crystal, symmetry, system, expt., functional, remark, result
delafossite AlCuO2, R-3m, "bismuth incorporated on the copper sublattice, 1 in 13", -, PBEsol, -, energy of substitution 1.68 eV
BaCaTe4, P4/nbm, "(100) surface, 6.9 Å film", -, HSE06, -, surface formation energy 0.34 J/m2
orthorhombic GaB4P5, Imm2, -, -, rMS-RPBEl, -, calculated widest DOS gap near the Fermi level EF 0.540 eV; calculated E_LUMO − E_HOMO 0.540 eV
triclinic Ga3In4As2Sb5, P1, "neutral indium on the arsenic site (next to 4 Ga and 2 In), 28-atom cell, from the pure elements", -, LDA, doubtful: it includes the strain energy of another functional's geometry, energy of formation 0.10 eV
Nb6NiAu, Pm-3, -, -, HSE06, -, electronic density of states near the Fermi level (within about 0.4 eV) 0.947 states/eV per atom
Y6As5Bi, C2/m, "(010) surface, 6.2 Å film", -, HSE06, -, electronic density of states near the Fermi level (within about 0.2 eV) 0.264 states/eV per atom
monoclinic SnGe12Si3, Pm, "indium incorporated on the germanium sublattice (site 12 of 12), 1 in 24", -, HSE06, doubtful, net magnetic moment of the simulation cell (spin only) 0.001 Bohr magnetons; maximum local spin moment 0.000 Bohr magnetons
BaMg3Ga2, P-1, "neutral Mg vacancy (next to 3 Ga and 6 Mg), 36-atom cell, from the pure elements", -, HSE06, doubtful: it includes the strain energy of another functional's geometry, energy of formation 1.28 eV
GaAl2BN4, I-4, "(100) surface, 4.2 Å film", -, r2SCAN+D3(BJ)-ATM, -, calculated smallest direct gap 1.869 eV
Ca2VO4, -, "(010) film, about 14 Å thick (on the ordered crystal's own axes), with Mg for the outermost Ca", -, HSE12s, -, E_vac − E_CBM 2.79 eV
orthorhombic IrMoSi, Pnma, "neutral vacant iridium site, 24-atom cell, from the pure elements", -, r²SCAN, -, energy of formation 2.27 eV
Ta3Mo, -, "(100) film, about 9 Å thick ({110} on the underlying cubic axes), with V for the outermost Mo", -, HISS, -, electronic density of states near the Fermi level (within about 0.2 eV) 0.798 states/eV per atom
orthorhombic Al4NiPt2Cu, Pmmm, -, -, r²SCAN, -, ΔEf -0.73 eV atom⁻¹
HoOH, F-43m, "(110) surface, 3.7 Å film", -, BEEF-vdW, doubtful: it includes the strain energy of another functional's geometry, surface formation energy 0.88 J/m2
monoclinic Pt3RuZr4Ge4, Pm, -, -, PBEsol, -, electronic density of states near the Fermi level (within about 0.4 eV) 0.532 states/eV per atom; mixing energy relative to ZrRuGe and ZrPtGe in the Pnma structure 3.680 meV atom⁻¹
(010)-oriented orthorhombic Pd4Te surface, Fdd2, 6.6 Å film, -, vdW-DF-cx, -, work function Φ 4.46 eV
trigonal Al6Cu3Ru, P3m1, "iron incorporated on the aluminum sublattice (site 3 of 6), 1 in 24", -, r²SCAN, -, lattice constant a 4.123 Å; c-axis length 10.07 Å; mean dopant–neighbour distance over the 11 closest atoms 2.693 Å; atomic volume change ΔΩ/Ω0 -0.123 %
HfGeO4, I41/amd, "Ga substituting for Ge, 1 in 8", -, r²SCAN, -, lattice constant a 6.673 Å; c-axis length 6.288 Å; mean dopant–neighbour distance over the 4 closest atoms 1.815 Å; atomic volume change ΔΩ/Ω0 0.535 %
Ag2Sn, -, "(100) film, about 7 Å thick", -, LDA, -, work function Φ 4.62 eV
trigonal Bi3Sc9C2N, P-3m1, -, -, HSE06, -, calculated energy band gap 0.00 eV
orthorhombic Zn3Se2Te, C222, "neutral vacant zinc site (next to 3 Se and 1 Te), 24-atom cell", -, r²SCAN, -, mean outward relaxation of the nearest neighbours around the defect -0.092 Å; largest displacement of a host atom 0.238 Å
(100)-oriented tetragonal Cu7Ag surface, I4/mmm, 7.3 Å film, -, HSE06, doubtful: it includes the strain energy of another functional's geometry, surface formation energy 1.28 J/m2
orthorhombic Zr3Hf3CN5, Pmm2, "neutral oxygen at an interstitial site, 24-atom cell", -, SCAN, -, electronic density of states near the Fermi level (within about 0.4 eV) 0.234 states/eV per atom
chalcopyrite ZnSnAs2, I-42d, "Zr substituting for Sn, 1 in 8", undoped ZnSnAs2 (I-42d): band gap = 0.7 eV, PBE0, -, calculated widest DOS gap near the Fermi level EF 1.613 eV; calculated E_LUMO − E_HOMO 1.613 eV
(11-20)-oriented rhombohedral Zn2PdBa surface, R3m, 6.6 Å film, -, rev-vdW-DF2, -, electronic density of states near the Fermi level (within about 0.2 eV) 0.560 states/eV per atom
(010)-oriented monoclinic HgCu2GeSTe3 surface, Cm, 12.7 Å film, -, SCAN+rVV10, -, ionization potential 5.23 eV
TiPtS3Te, P3m1, "As substituting for S (site 3 of 3), 8.33% As", -, r2SCAN+D3(BJ), -, lattice constant a 3.559 Å; c-axis length 11.46 Å; mean dopant–neighbour distance over the 3 closest atoms 2.481 Å; atomic volume change ΔΩ/Ω0 -0.170 %
tetragonal RbCl2, I4/mmm, "fluorine incorporated on the chlorine sublattice (6-fold site), 1 in 20", -, SevenNet-l3i5 (machine-learned potential), -, energy of substitution -1.32 eV
triclinic GaAgBr2I2, P1, "neutral gallium on the bromine site (site 1 of 2), 30-atom cell, from the pure elements", -, r²SCAN, -, energy of formation 2.68 eV
hexagonal AlAuNb4C2, P-6m2, -, -, PET-OMat-S (machine-learned potential), -, bulk modulus 170 GPa
K2CuNbSe4, Fddd, -, -, r2SCAN+D3(BJ)-ATM, doubtful: it includes the strain energy of another functional's geometry, ΔEf -1.10 eV atom⁻¹
monoclinic AuAgS2, C2/m, "neutral vacant gold site, 36-atom cell, from the pure elements", -, PET-OMAD-S (machine-learned potential), -, energy of formation 1.69 eV